DFT results

BaMgF2I2 (Cm); RPBE; electron effective mass m* 0.46 m_e
Sc5InN6 (P-3m1); DFT (PBEsol) (remark: doubtful: the gap is so narrow that the bands may be inverted); electron effective mass m* 0.33 m_e
Mo2S6W (No. 8); GFN1-xTB (tight binding) (remark: doubtful); electron effective mass m* 0.73 m_e
AlB7N8 (No. 8); PBE+D3(BJ); electron effective mass m* 1.61 m_e
silver aluminum ditelluride (No. 122), biaxially strained by +1.5% in the (001) plane; SCAN; electron effective mass m* 0.12 m_e
CdS4Zn3 (No. 156), biaxially strained by -1% in the (0001) plane; TPSS; electron effective mass m* 0.18 m_e
NaSb2Te4Tl (No. 12); DFT (PBEsol); electron effective mass m* 0.14 m_e
GaInS2 (No. 187); AM05; electron effective mass m* 0.16 m_e
AsClGaIn (No. 160); optB88-vdW; electron effective mass m* 0.55 m_e
Mg3ZnO4 (Cmmm), -2.4% uniaxial strain along [010], other dimensions held; PBE+D3(BJ); electron effective mass m* 0.31 m_e
CuAlCl4 (P2/m), +1.2% uniaxial strain along [100]; DFT-LDA; electron effective mass m* 0.43 m_e
gallium monotelluride, sheet; WC; electron effective mass m* 0.27 m_e
C2SiTi (No. 156); DFT (PBE) (remark: doubtful); electron effective mass m* 0.81 m_e
Al4GaInN6 (No. 8), under biaxial strain of +1.6% in the (100) plane, other dimensions fixed; DFT (PBEsol); electron effective mass m* 0.24 m_e
MoSe8W3 (No. 25), biaxially strained by +1.5% in the (010) plane; GFN1-xTB (tight binding) (remark: doubtful); electron effective mass m* 0.97 m_e
pre-perovskite lead(II) titanate, biaxially strained by -0.75% in the (110) plane; DFT (PBE); electron effective mass m* 1.13 m_e
Al3GaN8Sc4 (No. 6), ε_[100] = -1%, uniaxial; DFT (PBEsol) (remark: doubtful); electron effective mass m* 0.22 m_e
AsNSc2 (No. 8); revTPSS; electron effective mass m* 1.35 m_e
Al3BN6Y2 (No. 156), fixed In2Al3BN6 cell; DFT (PBE); electron effective mass m* 1.59 m_e
Al2N5Sc3 (No. 12), biaxially strained by -1.5% in the (100) plane; DFT (PBEsol) (remark: doubtful: the gap is so narrow that the bands may be inverted); electron effective mass m* 0.28 m_e
GeN4Sn2 (No. 6), P = 4 GPa; r2SCAN meta-GGA; electron effective mass m* 0.17 m_e
Ta3VO10 (Amm2); DFT (PBE) (remark: doubtful: the cell's symmetry or starting geometry may have kept it from a lower structure); electron effective mass m* 1.38 m_e
HfO8Ti3 (No. 21), P = 16 GPa; RPBE; electron effective mass m* 0.64 m_e
AlGa2N3 (No. 156), P = 9 GPa; DFT (PBEsol); electron effective mass m* 0.25 m_e
In2AlPAs2 (Imm2); DFT (PBE); electron effective mass m* 0.04 m_e
hexagonal cadmium monosulfide; mBJ; electron effective mass m* 0.25 m_e [measured: electron mass 0.2 m_e (0 K)]
O4SiSn (No. 14); DFT (PBEsol); electron effective mass m* 0.24 m_e
ZnSnO3 (R32), at 7.5 GPa; LDA+U; electron effective mass m* 0.22 m_e
Hf3ZrSe8 (C2/m), +2% biaxial strain in the (100) plane; r2SCAN+rVV10 (remark: doubtful); electron effective mass m* 0.57 m_e
TiO2 (Fd-3m); r2SCAN meta-GGA; electron effective mass m* 0.97 m_e [measured: TiO2 (anatase, I41/amd): electron mass 1 m_e (approximate)]
tetragonal barium metatitanate (No. 99), P = 5 GPa; DFT (PBE); electron effective mass m* 0.61 m_e [measured: BaTiO3 (P4mm) at ambient pressure: electron mass 6.5 m_e]
Lu2CH2 (No. 119), fixed Y2CH2 cell; DFT (PBEsol) (remark: doubtful: the k-points may have missed a band edge, or a crossing of bands); electron effective mass m* 1.95 m_e